Calculated properties

MgZn2S2Se in P3m1, under 3 GPa pressure; DFT-PBE; lattice constant a 3.915 angstrom; c-axis length 9.614 angstrom; mass per unit volume 3.880 g/cm3; avg. NN distance r_NN 2.356 angstrom; shortest Se–neighbor distance in the first coordination shell 2.426 angstrom; maximum first-shell Se–neighbour separation r_max 2.552 angstrom
W3S4Se2, sheet; MS2 (remark: doubtful); ionization energy 5.36 eV
LuPt2Ni2In4 in P63/mmc; DFT-PBE; average volume per atom 19.1 Å^3/atom
BaSrTi2O6 in P4mm, (001) biaxial strain, ε = +3%; DFT-PBEsol; effective mass of electrons 0.60 m₀
BaSrAs in I4/mmm; DFT-PBE; average DOS within approximately ±0.2 eV of the Fermi level 0.445 states/eV per atom
ordered W0.5Mo0.5O3 in P4/mmm, under 16 GPa pressure; rSCAN; calculated smallest direct gap 0.529 eV
Rb5AgTe3 in P-62m; DFT-PBE (remark: doubtful: it includes the strain energy of another functional's geometry); formation energy -0.87 eV per atom
ordered Sn0.1Si0.4Ge0.5 in Cm; SevenNet-0 (machine-learned potential); θ_D from elastic constants 278.5 K